DFT results

## HfZrO4 (space group Pc, #7), aluminum–tungsten defect pair (Al_Hf–W_Hf), polar orthorhombic phase, Hf and Zr in alternate (001) planes, charge -2, spin 3/2, about C1 symmetry, nucleus: Zr with 7 O at 2.04 to 2.24 Å, 3.39 Å from the atom with the most spin
DFT-HSE06 results
remark: hardly checked against measurements for such a metal; the isotropic part lacks core polarization
anisotropic component (A∥ − A_iso)/2 of the ⁹¹Zr hyperfine tensor: 0.28 MHz

## monoclinic ZrO2 (space group P21/c), Cl on O's site next to a vacancy of O, charge 0, spin 1/2, on the O site with 3 Zr at a mean 2.09 Å and the O site with 3 Zr at a mean 2.09 Å, about C1 symmetry, nucleus: Zr with 6 O at 2.03 to 2.32 Å and 1 Cl at 2.47 Å, 4.59 Å from the atom with the most spin
r²SCAN on HSE06 geometries results
remark: hardly checked against measurements for such a metal; the orbital term is left out, and may be large; the isotropic part lacks core polarization; in a test radical the isotropic part was over 25% off the all-electron value
anisotropic component (A∥ − A_iso)/2 of the ⁹¹Zr hyperfine tensor: -0.73 MHz